The neutral Sr vacancy (site 1 of 4) in Ti4Sr4O11 (No. 25) (relative to the pure elements, supercell of 38 atoms) was studied in MS1 (remark: doubtful: it includes the strain energy of another functional's geometry), where its defect formation energy equals 2.76 eV. Ga substituting for As in Cu3AsS4 (I-42m) (1 in 5) was studied in HSE06, where its density of states N(E) averaged over approximately EF ± 0.4 eV equals 0.306 states/eV per atom. the Zr3NO (0001) surface (No. 148) (film thickness 5.2 Å) was studied in PBEsol, where its density of states N(E) averaged over approximately EF ± 0.2 eV equals 0.734 states/eV per atom. Within PBEsol+DMFT, NbS2 (No. 63) is found to have a maximum dynamically screened moment of a d shell in the paramagnetic state of 0.249 Bohr magnetons, a largest instantaneous d-shell moment m_inst of 1.691 Bohr magnetons and a m*/m_band of 1.170.